| crystal | symmetry | functional | result |
|---|---|---|---|
| AlMgSr₂ | #123 | DFT (r2SCAN) | nearest neighbours (Sr–Al) 3.43 Å; nearest neighbours (Sr–Mg) 3.62 Å |
| GdUIr2 | P21/m | DFT (r2SCAN) | nearest neighbours (U–Ir) 2.73 Å; nearest neighbours (Gd–Ir) 2.95 Å |